First-principles data

1. Nb₂Pt, thin (101)-oriented layer, thickness ≈ 12 Å, Ta substituted for the outermost Nb: r2SCAN density of states within about 0.2 eV of the Fermi level 1.000 states/eV per atom
2. Zr6RhAl2 (P-62m), Hg substituting for Al, 1 in 6: optB88-vdW density of states within about 0.4 eV of the Fermi level 1.090 states/eV per atom
3. Bi₄Sb₂S₂Te₇ (P1), tin substitutional on bismuth (site 3 of 4), substituted fraction x = 1/8: HSE06+D3(BJ) (remark: doubtful: it includes the strain energy of another functional's geometry) substitution energy 0.32 eV
4. K₃TiNb₂O₉ (P3̄m1), neutral oxygen self-interstitial, 30-site supercell, all Δμ = 0 relative to the elemental phases: r2SCAN defect formation energy 0.63 eV